{"compound": "trigonal CoTe2", "space_group": "P-3m1", "method": "r²SCAN", "superconducting temperature at other mu star (0.10) [K]": 1.3, "superconducting temperature at other mu star (0.16) [K]": 0.37}
{"compound": "CsCl-type AuY", "method": "r²SCAN", "superconducting temperature at other mu star (0.10) [K]": 1.3, "superconducting temperature at other mu star (0.16) [K]": 0.57}
{"compound": "tetragonal InIr2Sc", "space_group": "P4/mmm", "method": "PBEsol+SOC", "superconducting temperature at other mu star (0.10) [K]": 0.00, "superconducting temperature at other mu star (0.16) [K]": 0.00}
{"compound": "hexagonal AlMgY", "space_group": "P-62m", "method": "r²SCAN", "superconducting temperature at other mu star (0.10) [K]": 0.00, "superconducting temperature at other mu star (0.16) [K]": 0.00}
{"compound": "Y6S5", "space_group": "C2/m", "method": "r²SCAN", "superconducting temperature at other mu star (0.10) [K]": 0.58, "superconducting temperature at other mu star (0.16) [K]": 0.00}
{"compound": "tetragonal AlGa2Ta", "space_group": "I-4m2", "method": "r²SCAN", "superconducting temperature at other mu star (0.10) [K]": 0.00, "superconducting temperature at other mu star (0.16) [K]": 0.00}
{"compound": "cubic AgMg2Pt", "space_group": "Fm-3m", "method": "PBEsol+SOC", "superconducting temperature at other mu star (0.10) [K]": 0.00, "superconducting temperature at other mu star (0.16) [K]": 0.00}
{"compound": "tetragonal LaRh2Zn4", "space_group": "P4_2/mnm", "method": "r²SCAN", "superconducting temperature at other mu star (0.10) [K]": 0.34, "superconducting temperature at other mu star (0.16) [K]": 0.00}
{"compound": "orthorhombic AlOSc3", "space_group": "Cmcm", "method": "r²SCAN", "superconducting temperature at other mu star (0.10) [K]": 0.20, "superconducting temperature at other mu star (0.16) [K]": 0.00}
{"compound": "hexagonal NiP2W", "space_group": "P6_3/mmc", "method": "PBEsol+SOC", "superconducting temperature at other mu star (0.10) [K]": 0.00, "superconducting temperature at other mu star (0.16) [K]": 0.00}
{"compound": "Zr12InAl3", "space_group": "P4/mmm", "method": "r²SCAN", "superconducting temperature at other mu star (0.10) [K]": 1.4, "superconducting temperature at other mu star (0.16) [K]": 0.31}
{"compound": "orthorhombic B10Rh14Sr5", "space_group": "Fmmm", "method": "GGA-PBEsol", "superconducting temperature at other mu star (0.10) [K]": 0.00, "superconducting temperature at other mu star (0.16) [K]": 0.00}
{"compound": "orthorhombic Si5Y3", "space_group": "Fdd2", "method": "r²SCAN", "superconducting temperature at other mu star (0.10) [K]": 2.2, "superconducting temperature at other mu star (0.16) [K]": 0.55}
{"compound": "hexagonal IrPt2Sn3Y3", "space_group": "P-62m", "method": "PBEsol+SOC", "superconducting temperature at other mu star (0.10) [K]": 0.00, "superconducting temperature at other mu star (0.16) [K]": 0.00}
{"compound": "B2 OsZr", "method": "PBEsol+SOC", "superconducting temperature at other mu star (0.10) [K]": 0.00, "superconducting temperature at other mu star (0.16) [K]": 0.00}
{"compound": "Sc4AsTe3", "space_group": "Cmmm", "method": "r²SCAN", "superconducting temperature at other mu star (0.10) [K]": 0.11, "superconducting temperature at other mu star (0.16) [K]": 0.00}
{"compound": "orthorhombic CuPt2Sr2", "space_group": "Immm", "method": "r²SCAN", "superconducting temperature at other mu star (0.10) [K]": 0.00, "superconducting temperature at other mu star (0.16) [K]": 0.00}
{"compound": "BaCd2", "space_group": "Imma", "method": "r²SCAN", "superconducting temperature at other mu star (0.10) [K]": 0.68, "superconducting temperature at other mu star (0.16) [K]": 0.20}
{"compound": "Sc5Bi4Te", "space_group": "I4/m", "method": "PBEsol+SOC", "superconducting temperature at other mu star (0.10) [K]": 0.00, "superconducting temperature at other mu star (0.16) [K]": 0.00}
{"compound": "V2GaC", "space_group": "P63/mmc", "method": "r²SCAN", "superconducting temperature at other mu star (0.10) [K]": 0.27, "superconducting temperature at other mu star (0.16) [K]": 0.00}
{"compound": "tetragonal Ge2Nb3", "space_group": "P4/mbm", "method": "r²SCAN", "superconducting temperature at other mu star (0.10) [K]": 10, "superconducting temperature at other mu star (0.16) [K]": 6.6}
{"compound": "AlC3V4 MAX phase", "space_group": "P6_3/mmc", "method": "r²SCAN", "superconducting temperature at other mu star (0.10) [K]": 0.00, "superconducting temperature at other mu star (0.16) [K]": 0.00}
{"compound": "hexagonal La7Rh3", "space_group": "P6_3mc", "method": "r²SCAN", "superconducting temperature at other mu star (0.10) [K]": 4.5, "superconducting temperature at other mu star (0.16) [K]": 2.8}
{"compound": "tetragonal MgRhTi", "space_group": "P4/nmm", "method": "r²SCAN", "superconducting temperature at other mu star (0.10) [K]": 0.00, "superconducting temperature at other mu star (0.16) [K]": 0.00}
{"compound": "Ti3SiC2", "space_group": "P63/mmc", "method": "r²SCAN", "superconducting temperature at other mu star (0.10) [K]": 1.0, "superconducting temperature at other mu star (0.16) [K]": 0.11}
{"compound": "orthorhombic FePTa", "space_group": "Pnma", "method": "PBEsol+SOC", "superconducting temperature at other mu star (0.10) [K]": 0.00, "superconducting temperature at other mu star (0.16) [K]": 0.00}
{"compound": "rock-salt ScAs", "space_group": "Fm-3m", "method": "r²SCAN", "superconducting temperature at other mu star (0.10) [K]": 0.00, "superconducting temperature at other mu star (0.16) [K]": 0.00}
{"compound": "MAX-phase CGaNb2", "method": "r²SCAN", "superconducting temperature at other mu star (0.10) [K]": 1.4, "superconducting temperature at other mu star (0.16) [K]": 0.29}
{"compound": "tetragonal Hf2Zn", "space_group": "I4/mmm", "method": "PBEsol+SOC", "superconducting temperature at other mu star (0.10) [K]": 1.0, "superconducting temperature at other mu star (0.16) [K]": 0.24}
{"compound": "δ-Al3Ni2", "method": "r²SCAN", "superconducting temperature at other mu star (0.10) [K]": 0.00, "superconducting temperature at other mu star (0.16) [K]": 0.00}
{"compound": "rhombohedral AsSc2Te", "space_group": "R-3m", "method": "r²SCAN", "superconducting temperature at other mu star (0.10) [K]": 0.00, "superconducting temperature at other mu star (0.16) [K]": 0.00}
{"compound": "orthorhombic IrSiZr", "space_group": "Pnma", "method": "PBEsol+SOC", "superconducting temperature at other mu star (0.10) [K]": 3.4, "superconducting temperature at other mu star (0.16) [K]": 1.3}